First-principles data

| Formula | Symmetry | Case | Theory | Remark | Uniaxial tensile stress (negative in compression) [GPa] |
|---|---|---|---|---|---|
| W<sub>2</sub>Rh<sub>3</sub>Co<sub>3</sub> | Amm2 | [001] axis strained uniaxially by +1% | SevenNet-l3i5 (machine-learned potential) | - | 1.725 |
| Mg<sub>3</sub>PAs | Cmme | [001] axis strained uniaxially by +2.4% | optB88-vdW | - | 2.034 |
| PdPtSn<sub>8</sub> | C222 | [100] axis strained uniaxially by +3% | r2SCAN | - | 2.492 |
| SrPdZnGe<sub>2</sub> | I-4m2 | [100] axis strained uniaxially by -1.5% | PBE | - | -1.539 |
| Mo<sub>2</sub>As<sub>2</sub>O | R-3m | +3% uniaxial deformation along [0001], cell otherwise fixed | r2SCAN | doubtful | 4.491 |
| In2Ga3N5 | C2 | -3% uniaxial strain along [010], other dimensions held | PBEsol | doubtful | -7.092 |
| Sn<sub>2</sub>GeTe<sub>3</sub> | P-3m1 | [0001] axis strained uniaxially by +1% | r2SCAN | - | 0.266 |
| BiSbTe3 | P2/m | +1% uniaxial strain along [010] | vdW-DF-cx | - | 0.410 |